Computed values

Within r2SCAN on HSE06 geometries, N incorporated on the O sublattice in monoclinic HfO₂ in P2₁/c (charge 0, spin 1/2, on the O site with 3 Hf at a mean 2.08 Å, about C1 symmetry, nucleus: Hf with 6 O at 2.04 to 2.23 Å and 1 N at 2.10 Å, 2.1 Å from the atom with the most spin) (remark: this charge is never the stable one; the isotropic part lacks core polarization) is found to have a ¹⁷⁷Hf isotropic hyperfine parameter a_iso of -27.2 MHz and a dipolar ¹⁷⁷Hf hyperfine coupling constant T (A∥ = a_iso + 2T) of 0.79 MHz.